CaHfN2 (R-3m)
functional: HSE
calculated lowest direct bandgap: 2.34 eV
bandgap calculated with spin–orbit coupling (SOC): 1.40 eV